GaAl<sub>2</sub>B<sub>3</sub>N<sub>6</sub> [Cm], under uniaxial strain of -0.75% in the [010] direction by PBE+D3(BJ) -> calculated minimum direct band gap 2.126 eV